Formula, Symmetry, Case, Functional, Remark, Result
tetragonal ScPd5Zn4, P4/mmm, "(110) slab, slab thickness = 6.7 Å", r²SCAN, -, work function 4.5 eV
triclinic Co8P8Te5Se3, P1, -, r²SCAN+rVV10, -, mean electron effective mass 1.30 electron masses
rhombohedral Ag4Al3, R3, -, EAM (force field), -, volume 17 Å³ per atom
cubic Zr3Pt, Pm-3n, -, LDA, doubtful: it includes the strain energy of another functional's geometry, formation energy -0.6 eV per atom
monoclinic MgHf2S4, C2/m, "(110) slab, slab thickness = 10.2 Å", v2-sregTM, -, work function 4.1 eV
tetragonal TaSn2, I4/mcm, "(101) slab, slab thickness = 4.3 Å", r²SCAN, "doubtful: the cells may differ in a second way, such as a distortion that only some of them made, so their differences needn't come from the stated change", surface energy 1.0 J/m²
Ca2W2N5, C2/m, "(001) surface, 11.4 Å film", r²SCAN+D3(BJ), -, density of states within about 0.2 eV of the Fermi level 0.247 states/eV per atom
triclinic Zr2Ti2Se5Te3, P1, "neutral vacant Zr site (next to 4 Se and 2 Te), supercell size: 36 atoms, reference: pure elements", PET-MAD-S 1.6 (machine-learned potential), doubtful: it includes the strain energy of another functional's geometry, formation energy 5.6 eV